Calculated properties

## Ni6Zn2N [P4/mmm], Hg substituting for Zn, 1 in 8
PBEsol results
density of states within about 0.4 eV of the Fermi level: 0.779 states/eV per atom

## Hf₅TaC₂ [P3m1], N_{C} center (next to 3 Hf and 3 Ta), doped with 25% nitrogen
rMS-RPBEl results
density of states within about 0.4 eV of the Fermi level: 0.764 states/eV per atom